Crystal & System & Method & Remark & Heat of reaction ΔH at 298 K [kJ mol⁻¹] \\
\hline
gas-phase ligand exchange Pt(CH$_3$)$_2$(cod) + GeH$_4$ ⟶ PtH(CH$_3$)(cod) + GeH$_3$CH$_3$ & cod: 1,5-cyclooctadiene & PW6B95-D3(BJ)//ωB97X-D3(BJ) & not checked against measurements & -22.3 \\
the gas-phase ligand exchange Zr(N(CH3)2)4 + AlCl3 → Zr(N(CH3)2)3Cl + Al(N(CH3)2)Cl2 & - & r²SCAN-D4//ωB97X-D3(BJ) & not checked against measurements & -70.2 \\